Computed values

Calculations on TaMoN in P4/nmm with DFT-PBEsol yield a ρλ product along [001] of 69.20 10⁻¹⁶ Ω m².